CaIr2SiPb [I4mm]
functional: DFT-PBEsol
remark: without LO-TO splitting
highest zone-center phonon frequency: 393 cm-1

Al5P2As3 [I-4m2], -1% biaxial strain in the (110) plane
functional: PBE0
computed band gap: 2.69 eV

LuTaO4 (lutetium tantalum oxide) [Cmc2_1]
functional: DFT-PBEsol
transverse speed of sound in a polycrystal: 2.720 km/s
elastic Debye temperature: 382.1 K

CdY2ScN (cadmium yttrium scandium nitride) [P4/mmm]
functional: DFT-PBEsol
bulk modulus: 94 GPa

Fe6SbSi [P4/mmm]
functional: DFT-PBEsol
volume: 11.6 Å³/atom

Ag2ZnSiO4 [I-42m]
functional: DFT-PBEsol
remark: doubtful
mean electronic relative permittivity: 5.084
long-wavelength refractive index (mean over directions): 2.255

TeAsI [P2_1/m]
functional: r²SCAN+D3(BJ)
volume: 33.0 Å³/atom

tetragonal zircon BiVO4 [I4_1/amd], +1.5% biaxial strain in the (001) plane
functional: TASK
computed band gap: 3.40 eV

LiScCl4 (lithium scandium chloride) [P2/m]
functional: optB88-vdW
remark: without LO-TO splitting
highest zone-center phonon frequency: 370 cm-1

IrAgCu3 [Cm]
functional: hybrid DFT (HSE06)
formation energy: 0.10 eV/atom

intermetallic Ti2Cr [Cmcm]
functional: HISS
density of states within about 0.2 eV of the Fermi level: 0.816 states/eV per atom

La3O4Br [P4/mmm]
functional: r²SCAN+D4
remark: doubtful: it includes the strain energy of another functional's geometry
formation energy: -3.60 eV/atom